{"compound": "Hf₂Zr₇", "space_group": "P6̄2m, no. 189", "system": "niobium substituting for zirconium (NbZr) (11-fold site), 1 out of 21", "method": "DFT-HSE06", "density of states within about 0.4 eV of the Fermi level [states/eV per atom]": 0.844}
{"compound": "Al₂CS", "space_group": "P4̄m2, no. 115", "system": "zinc substituting for aluminum (ZnAl), 1 out of 16", "method": "DFT-r2SCAN", "lattice constant a [Å]": 3.449, "lattice constant c [Å]": 5.118, "mean distance from the doped site to its 2 nearest neighbours [Å]": 2.060, "change in volume per atom [%]": 0.398}
{"compound": "KNa₂P(100) surface", "space_group": "Pmmn, no. 59", "system": "9.8 Å thick layer", "method": "DFT-HSE06", "calculated smallest direct gap [eV]": 0.888}
{"compound": "LN-type ZnTiO₃", "system": "bismuth substituting for titanium (BiTi), 1 out of 8", "method": "r2SCAN+rVV10", "substitution energy [eV]": 7.8}
{"compound": "LuSBr", "space_group": "Pmmn, no. 59", "system": "arsenic substituting for sulfur (AsS), 1 out of 8", "method": "r2SCAN+D3(BJ)-ATM", "net spin moment of the cell [μB]": 1, "largest spin moment on one atom [μB]": 0.489}
{"compound": "Y₃RhGa₃Sn₂", "system": "(101̄0)-cut slab, thickness ≈ 12 Å, indices referred to the ordered cell, Si substituted for the outermost Sn", "method": "DFT-r2SCAN", "work function [eV]": 3.1}
{"compound": "Co₂Al₅", "space_group": "P6₃/mmc, no. 194", "system": "tungsten substituting for cobalt (WCo) (12-fold site), 1 out of 8", "method": "DFT-r2SCAN", "substitution energy [eV]": 2.0}
{"compound": "NbO", "system": "(110)-cut slab, approximately 10 Å thick, with W on the outermost Nb sites", "method": "r2SCAN+rVV10", "work function [eV]": 4.3}
{"compound": "Cu₂GeSSe₂", "space_group": "Cmc2₁, no. 36", "method": "DFT-HSE06", "calculated smallest direct gap [eV]": 1.122}
{"compound": "SrAuCuSi₂", "space_group": "I4̄m2, no. 119", "method": "PET-OMAD-S (machine-learned potential)", "lowest optical phonon at the zone centre (negative if imaginary) [cm⁻¹]": 69.84}
{"compound": "BaAg₂Al", "space_group": "R3̄m, no. 166", "method": "DFT-PBEsol", "lowest optical phonon at the zone centre (negative if imaginary) [cm⁻¹]": 58.20}
{"compound": "ZrInTe(100) surface", "space_group": "I4/mmm, no. 139", "system": "6.0 Å thick layer", "method": "DFT-PBEsol", "surface energy [J/m²]": 1.1}
{"compound": "Sc₃Cu₂Ga₃", "space_group": "Cmcm, no. 63", "method": "BEEF-vdW", "density of states within about 0.4 eV of the Fermi level [states/eV per atom]": 0.698}
{"compound": "La₂Fe₃(101̄0) surface", "space_group": "P3̄m1, no. 164", "system": "3.5 Å thick layer", "method": "DFT-r2SCAN", "net moment [μB per atom]": 1.0}
{"compound": "Pd₄Ni₄Sn₃Ge", "space_group": "Cm, no. 8", "method": "MACE-MPA-0 (machine-learned potential)", "bulk modulus [GPa]": 119}
{"compound": "RbTlI2", "space_group": "R-3m", "system": "(10-10) surface, 7.2 Å film", "method": "N12-SX", "electron affinity [eV]": 1.7}
{"compound": "rock-salt CrN", "system": "tantalum substituting for chromium (TaCr), 1 out of 16", "method": "DFT-PBEsol", "remark": "not the ground state; doubtful", "net spin moment of the cell [μB]": 31.3}
{"compound": "Sr3Mg2Zn7", "space_group": "C2/m", "method": "DFT-r2SCAN", "calculated band gap [eV]": 0.0}
{"compound": "CuAl2O4", "space_group": "Fddd", "method": "PBEsol+DMFT", "largest lasting moment of a d shell in the paramagnet [μB]": 0.946, "largest instantaneous moment of a d shell [μB]": 0.975}
{"compound": "TaCoSi", "space_group": "Pnma", "system": "Al substituting for Si, 1 in 8", "method": "DFT-PBEsol", "substitution energy [eV]": 1.6}
{"compound": "InBNP(010) surface", "space_group": "Cm, no. 8", "system": "7.5 Å thick layer", "method": "DFT-r2SCAN", "mean distance to the nearest neighbour [Å]": 1.745, "distance between the film's outermost nuclei [Å]": 7.240, "shortest distance between two atoms [Å]": 1.316}
{"compound": "Cs₃Rb₂CuSb₂", "space_group": "R3̄m, no. 166", "system": "neutral vacancy on the cesium sublattice (VCs) (next to 4 Cs, 3 Cu, 4 Rb and 3 Sb), 32-atom supercell", "method": "PBEsol+D3", "remark": "doubtful: the moment doesn't fit the electron count, so bands are partly filled on this k-mesh", "net spin moment of the cell [μB]": 0.828, "largest spin moment on one atom [μB]": 0.112}
{"compound": "Mg₃Co₄Si₄", "space_group": "I4̄3m, no. 217", "system": "zinc substituting for magnesium (ZnMg), 1 out of 12", "method": "DFT-HSE06", "density of states within about 0.4 eV of the Fermi level [states/eV per atom]": 0.279}
{"compound": "Ta5Mo2", "system": "(0001) film, about 13 Å thick ({111} on the underlying cubic axes)", "method": "DFT-PBEsol", "calculated band gap [eV]": 0.0}
{"compound": "V₂IrCoGe₂", "space_group": "Pm, no. 6", "system": "ruthenium substituting for iridium (Ru_{Ir}) (site 3 of 4), 1 out of 8", "method": "DFT-r2SCAN", "lattice constant a [Å]": 6.922, "lattice constant b [Å]": 3.973, "lattice constant c [Å]": 13.24, "mean distance from the doped site to its 8 nearest neighbours [Å]": 2.472, "change in volume per atom [%]": -0.087}
{"compound": "Ta₃Mo₂Fe", "space_group": "P4/mmm, no. 123", "method": "DFT-HSE06", "net moment [μB per atom]": 0.2}
{"compound": "WSeS", "space_group": "P6̄m2, no. 187", "system": "neutral tungsten-on-sulfur antisite (WS), 24-atom supercell, referenced to the pure elements", "method": "PET-OMat-S (machine-learned potential)", "remark": "doubtful: it includes the strain energy of another functional's geometry", "defect formation energy [eV]": 5.8}
{"compound": "BaGa₂SiSe₆", "space_group": "P1, no. 1", "method": "LC-ωPBE", "calculated widest gap near the Fermi level [eV]": 8.151, "calculated gap between filled and empty levels [eV]": 8.151, "expt.": "BaGa2SiSe6 (trigonal, R3): band gap = 2.88 eV"}
{"compound": "FePd₂O₆", "space_group": "P3̄1m, no. 162", "system": "atomically thin sheet, 1-layer slab", "method": "v2-sregTM", "net moment [μB per atom]": 0.2}
{"compound": "CaMgSbI", "system": "bismuth substituting for calcium (BiCa) in a sheet, 1 out of 8", "method": "DFT-PBEsol", "remark": "doubtful: the moment doesn't fit the electron count, so bands are partly filled on this k-mesh", "net spin moment of the cell [μB]": 0.556, "largest spin moment on one atom [μB]": 0.170}
{"compound": "CaScCu₂Ge₂", "space_group": "P3̄m1, no. 164", "method": "vdW-DF3-opt1", "calculated band gap [eV]": 0.0}
{"compound": "KInS(001) surface", "space_group": "Cmcm, no. 63", "system": "9.0 Å thick layer", "method": "HISS", "calculated smallest direct gap [eV]": 1.833}